CaMg₃₀CoO₃₂ [No. 123] by HSE06 → computed band gap Eg 4.64 eV
Hf3TiZn2 [P4mm] by r2SCAN → ρλ along the worst axis 23.9 ×10⁻¹⁶ Ω m²
SrNiBN [No. 129] by r2SCAN → minimum boron–nitrogen bond distance d_min 1.39 Å, minimum nickel–boron bond distance d_min 2.14 Å, minimum strontium–nitrogen bond distance d_min 2.62 Å
LaCu₂CmO₄ [No. 164] by HSE06 → computed band gap Eg 3.80 eV
LuCu3Al2 [Cmmm] by r2SCAN → wavelength of the reflectance dip 480 nm, reflectivity at the dip 43 %
C₆H₁₄Cl₂MnN₂O₄ [No. 4] by r2SCAN+rVV10 → minimum hydrogen–oxygen bond distance d_min 0.98 Å, minimum nitrogen–hydrogen bond distance d_min 1.02 Å, minimum hydrogen–carbon bond distance d_min 1.09 Å, minimum carbon–oxygen bond distance d_min 1.24 Å, minimum hydrogen–chlorine bond distance d_min 2.09 Å, minimum manganese–oxygen bond distance d_min 2.16 Å
LaMg₈Sb₆ [No. 148] by r2SCAN+rVV10 → density of states at the Fermi level 0.18 per eV per atom
Ca5Rh2Au2 [Cmce] by r2SCAN → average partial charge on calcium by Bader partitioning 1.32 e, average partial charge on rhodium by Bader partitioning -1.83 e, average partial charge on gold by Bader partitioning -1.46 e
AuIn3Sn2S8 [R3m] by r2SCAN → perceptual lightness L* 59, CIELAB red-green coordinate a* 4, b* (CIELAB color) -3, CIELAB chroma 6
K2ScSbTe4 [P2/m] by r2SCAN+rVV10 → minimum scandium–tellurium bond distance d_min 2.96 Å, minimum antimony–tellurium bond distance d_min 3.06 Å, minimum potassium–tellurium bond distance d_min 3.44 Å
Na2ZnInF8 [P2/m] by r2SCAN → electron occupation of the 3d subshell per zinc atom 9.7, occupied Zn 3d band centre relative to the VBM -4.44 eV, electron occupation of the 5s subshell per indium atom 0.4, occupied In 5s band centre relative to the VBM -3.72 eV, electron occupation of the 5p subshell per indium atom 0.5, occupied In 5p band centre relative to the VBM -2.10 eV
Cr₃NiN [No. 11] by r2SCAN → modulus of the nitrogen nuclear quadrupole coupling e²Qq/h 0.320 MHz, highest zero-field quadrupole resonance frequency of the N nuclei 0.315 MHz
LaRh₂PdB [No. 123] by r2SCAN → minimum rhodium–boron bond distance d_min 2.14 Å, minimum palladium–boron bond distance d_min 2.16 Å, minimum lanthanum–palladium bond distance d_min 3.02 Å
Re₃Te₄Br [No. 2] by r2SCAN+rVV10 → computed direct band gap with SOC 0.66 eV
MgMn2Br6 [C2/m] by r2SCAN+U+rVV10 → C11 28.2 GPa, C12 14.3 GPa, C13 19.5 GPa, C22 61.3 GPa, C23 12.4 GPa, C33 35.6 GPa
Rb₂HfSeS₂ [No. 63] by r2SCAN+rVV10 → average partial charge on rubidium by Bader partitioning 0.82 e, average partial charge on hafnium by Bader partitioning 2.12 e, average partial charge on selenium by Bader partitioning -1.22 e, average partial charge on sulfur by Bader partitioning -1.27 e